First-principles data

a mean-field microkinetic model on optB88-vdW//rev-vdW-DF2 (worse than guessing on published processes) gives thermal ALD of Rh on Rh(111) using RhCl₃ and HCHO (doses: 10 Pa for 2 s then 100 Pa for 10 s, with 5 s purges) (remark: this model missed its lab check) a lowest temperature of the ALD window (scanned from 50 to 400 °C) of 175 °C and a highest temperature of the ALD window (scanned from 50 to 400 °C) of 275 °C.
a mean-field microkinetic model on optB88-vdW//rev-vdW-DF2 (worse than guessing on published processes) predicts that thermal ALD of Ru on Ru(0001) from Ru(Me-amd)2(CO)2, then O2, then NH3 (doses: 10 Pa for 2 s then 100 Pa for 10 s then 100 Pa for 10 s, with 5 s purges, Me-amd: N,N'-dimethylacetamidinate) (remark: this model missed its lab check; the model has no sink for the precursor's carbon, so any that stays limits growth) has a lowest temperature of the ALD window (scanned from 50 to 400 °C) of 200 °C.
a mean-field microkinetic model on rev-vdW-DF2 (worse than guessing on published processes) predicts that thermal ALD of Ir on Ir(111) using Ir(CH₂CHCH₂)₃ and N₂O (doses: 10 Pa for 2 s then 100 Pa for 10 s, with 5 s purges) (remark: this model missed its lab check; the precursor already loosens a ligand as it lands; the model has no sink for the precursor's carbon, so any that stays limits growth; the precursor may go on decomposing, so the real window may end far lower; the film may be impure) has a lowest temperature of the ALD window (scanned from 50 to 400 °C) of 250 °C.